Simulation summary

the aqueous oxidation of the Si(OH)-Si back bond at a corner site of an H-capped Si10 cluster modelling silicon (111), by H2O2 with HF (3 further explicit waters, etchant at 1 mol/L, its parts already together, an alternative to the lowest path found, multistep oxidation) was studied in LC-ωPBE-D3(BJ)/SMD//B3LYP-D4 (remark: this method missed its lab check), where its overall free-energy barrier ΔG‡ (25 °C, largest climb from the reactants or any earlier minimum) equals 131.7 kJ mol⁻¹. Within PBEsol ΔSCF on r2SCAN+rVV10 geometries, a C atom (in C8H19MoN2S; bonded to 3 H and C; one of 6 alike) of the adsorbed product of the step O-Mo(NtBu)2(NMe2)* + H2S → O-Mo(NtBu)2(SH)* + HNMe2 (earlier: Mo(NtBu)2(NMe2)2 binds at O-H and loses NMe2 as HNMe2) on hydroxylated α-cristobalite SiO2(101) (single silanols, 4.9 OH/nm²) (coverage 0.61 per nm²) (remark: its lab check passed, but had no case like this; the product may have lower forms) is found to have a C 1s binding energy (referenced to the vacuum level of the adsorbate-free surface, calibrated to one measured line) of 290.04 eV. Within RPBE on r2SCAN+rVV10 geometries, the short-circuited CoSi2(111)/wz-Zn0.67Mg0.33O(0001)/CoSi2(111) heterostructure with each electrode terminated by its Si plane (8 cation planes thick, ordered alloy with zigzag chains of the rarer cation, fluorite-type CoSi2 strained to fit the film, single domain) (remark: not checked against measurements; an electrode reconstructed; an interface reacted; a band edge is near the Fermi level in r2SCAN+rVV10, so carriers may spill into the film) is found to have a through-thickness electric field in the film (positive along P, negative against it) of 2.0 MV/cm. an adlayer of CH on Al/Cu-terminated θ-CuAl2(101) (1.41 nm² cell) was studied in optB88-vdW//rev-vdW-DF2 (remark: not checked against measurements), where its average formation energy per adsorbate at a coverage of 0.7 nm⁻², relative to gas-phase CH4 and H2 equals 1.58 eV and its average formation energy per adsorbate at a coverage of 2.1 nm⁻², relative to gas-phase CH4 and H2 equals 1.51 eV. Within r2SCAN+rVV10, zb-AlN:In,Y with In on 4.17% and Y on 4.17% of cation sites (stress-free, one quasi-random Al44In2Y2N48 cell) is found to have an effective coordination number of N of 3.9 and an average bond length of N of 1.906 Å. wurtzite ZnO(0001) sandwiched between short-circuited N-terminated MoN(0001) electrodes (8 cation planes thick, NiAs-type MoN strained to fit the film, abrupt single-domain model) was studied in RPBE on r2SCAN+rVV10 geometries (remark: the same calculation in HSE06 missed its lab check; an electrode reconstructed; carriers spilled into the film in r2SCAN+rVV10, so barriers and fields reflect a pinned band edge, not the interface), where its n-type SBH (polarization away from the interface) equals 1.13 eV, its electron barrier height for polarization directed toward the interface equals 0.64 eV, its EF − EV at the interface that the polarisation points away from equals -0.21 eV and its p-type SBH (polarization into the interface) equals 0.28 eV. Within LDA on PBEsol geometries, Ta48C12N40 in amorphous form (melt-quenched) (remark: some light atoms bonded to each other; a learned potential made the glass) is found to have a N(EF) of 0.32 states/(eV atom). Within ωB97X-D3(BJ), gaseous LaCp2Br⁺ (doublet, cation of: bromobis(cyclopentadienyl)lanthanum) is found to have a net atomic charge of lanthanum in the Hirshfeld scheme of 0.77 e, a least positive Hirshfeld charge on one cyclopentadienyl ligand of 0.00 e, a most positive Hirshfeld charge on one cyclopentadienyl ligand of 0.44 e, a net atomic charge of bromine in the Hirshfeld scheme of -0.21 e, a Hirshfeld atomic spin population of lanthanum of 0.04 and a lowest Hirshfeld spin population on one cyclopentadienyl ligand of 0.01. B on Si's site next to a vacancy of Si in zinc-blende SiGe in F-43m (an ordered alloy, net spin 2 μB at charge -1 and 1 μB at charge -2) was studied in r²SCAN (remark: the spin is unsure; the pair isn't bound at some charges; such energies were too low in their lab check), where its vertical emission energy for radiative electron capture at charge state -1 equals 0.11 eV, its E_abs for electron photoemission to the conduction band from q = -2 (vertical) equals 0.31 eV, its Eem for hole capture at q = -2 (vertical, if radiative) equals 0.46 eV and its vertical optical ionization energy, hole to the valence band, initial charge state -1 equals 0.67 eV. Substitutional lithium on the barium site in rhombohedral barium metatitanate (with the pure elements as reservoirs) was studied in HSE06 (remark: not checked against measurements), where its defect formation energy at mid-gap equals 3.67 eV, its ground-state defect charge for EF − EV = Eg/2 equals -1 e, its E_f(q = +3, EF = E_VBM) equals 2.20 eV, its E_f(q = +1, EF = E_VBM) equals 3.92 eV and its E_f(q = -1, EF = E_VBM) equals 5.75 eV. Within HSE06, extra C atom at an interstitial site near the amorphous Al2O3/amorphous InGaZn4O7 interface (1.8 Å into the amorphous InGaZn4O7 from interface 1, bonded to 3 O at charge +4, bonded to 1 O + 2 Zn at charge 0) (remark: one site in one model; one charge is only metastable; the glass itself may hold the carrier; not converged with the cell's size; its depth differs with its charge; this method missed its lab check; includes rebonding) is found to have a vertical transition level relative to the a-InGaZn4O7 valence band maximum, q = +3 → +4 of 0.65 eV, an E(q = +4, geometry of q = +3) − E(q = +4, relaxed geometry) of 2.59 eV and a mass-weighted atomic displacement on charge capture or emission, ΔQ (+4/+3) of 4.6 amu^½ Å. Nitrogen in an interstitial position adjacent to substitutional niobium on the hafnium site in monoclinic hafnium(IV) oxide (charge +1, spin 1/2, about C1 symmetry, nucleus: O with 1 N at 1.33 Å, 1 Nb at 2.03 Å and 2 Hf at 2.52 to 2.75 Å, part of the defect, 1.33 Å from the atom with the most spin) was studied in r2SCAN on HSE06 geometries (remark: this charge is never the stable one; in a test radical the isotropic part was over 25% off the all-electron value), where its isotropic hyperfine interaction with the oxygen-17 nucleus equals -46.9 MHz and its ¹⁷O dipolar hyperfine coupling T (A∥ = a_iso + 2T) equals -59.8 MHz.